{"formula": "cubic La(111)/enargite-type Cu₃PSe₄(010) interface", "xc": "r²SCAN+rVV10", "remark": "this method failed a lab check: work of separation", "work of separation [J m⁻²]": 6.37}
{"formula": "monoclinic TaAs₂(201̄)/cubic TiN(100) interface", "xc": "r²SCAN+rVV10", "work of separation [J m⁻²]": 1.40, "smallest cross-interface atomic separation [angstrom]": 2.72, "contact potential difference (CPD) [eV]": 2.49}
{"formula": "P-4m2 Ga2AsP(001) [zincblende (100)] on Cm InGa3N4(010) [wurtzite (11-20)]", "xc": "r²SCAN+rVV10", "work of separation [J m⁻²]": 1.77, "smallest cross-interface atomic separation [angstrom]": 1.90, "interface dipole barrier [eV]": -0.39}
{"formula": "tetragonal Si₃Ge(112) [diamond structure (110)]/tetragonal ZnGeAs₂(110) interface", "xc": "r²SCAN+rVV10", "work of separation [J m⁻²]": 2.36, "min. cross-interface atomic distance [angstrom]": 2.36, "interface dipole potential step [eV]": 0.12}
{"formula": "Pm-3m TiRe(110) on I4/mcm CuAl2(110)", "xc": "r²SCAN+rVV10", "work of separation [J m⁻²]": 4.17, "smallest cross-interface atomic separation [angstrom]": 2.57, "contact potential difference (CPD) [eV]": 0.30}
{"formula": "rhombohedral KDyS₂(0001)/monoclinic V₂O₅(001) interface", "xc": "r²SCAN+rVV10", "work of separation [J m⁻²]": 0.61, "smallest cross-interface atomic separation [angstrom]": 2.58, "interface dipole barrier [eV]": -4.99}
{"formula": "orthorhombic FeSe₂(010)/monoclinic ZnV₂O₆(001) interface", "xc": "r²SCAN+rVV10", "work of separation [J m⁻²]": 0.76, "smallest cross-interface atomic separation [angstrom]": 2.09, "interface dipole barrier [eV]": 0.34}
{"formula": "Cd(0001) coating on rutile-structured RuO₂(110)", "xc": "r²SCAN+rVV10", "remark": "this method failed its lab check", "work of separation [J m⁻²]": 1.47, "contact angle (CA) [deg]": 0}